First-principles data

Crystal; Case; Method; Remark; ΔE_seg of the lowest-energy segregation site vs. the most stable bulk Mo site (negative = favourable) [eV]
Ti impurity in a Σ3(110) twist boundary of BCC Mo; 1.19 solute atoms per nm²; RPBE; "the same calculation in r2SCAN missed its lab check; the solute's site lies off the boundary plane"; 0.12